Compound & Symmetry & Method & Volume per atom [Å³/atom] \\
\hline
Ni₄Au₂Cu₂Ag & Cm & r2SCAN meta-GGA & 13 \\
La₄AlSbS₂ & P2/m & HSE06 hybrid DFT & 29 \\
ordered ZrTe₀.₂₅S₁.₇₅ & Cm & rVV10 & 25 \\
CrMoRu₆ & P6̄m2 & DFT (PBEsol) & 13 \\
MnIrCoSi & Imm2 & HSE06 hybrid DFT & 13 \\
ReFeP & Pnma & PET-OMat-S (machine-learned potential) & 12 \\
Y₂Sc₄AsS₅ & P1 & HSE06 hybrid DFT & 19 \\
NaTiIrSn & F4̄3m & HSE06 hybrid DFT & 17 \\